DFT (PBEsol) gives Mg at the symmetric Σ9 (114)[1-10] tilt GB in Ir (fcc) (0.8 solute atoms per nm²) (remark: the same calculation in r2SCAN missed its lab check; a lower structure may exist) a minimum segregation energy over all sites, relative to the most stable bulk Ir site (negative if bound) of -0.79 eV.